Computed values

## clean monoclinic HfO2(-111) surface, Hf atom (in Cl3Hf; bonded to 3 Cl, and to 2 O of the surface) of the adsorbed product of the step HfCl4 → HfCl3* + Cl*, coverage = 0.76/nm2
HSE06 ΔSCF on r2SCAN+rVV10 geometries results
remark: its lab check passed, but had no case like this; its calibration, in a metal, may not carry over; the product may have lower forms; less sure for a transition metal in a compound
Hf 4f7/2 binding energy (referenced to the vacuum level of the adsorbate-free surface, calibrated to one measured line): 22.25 eV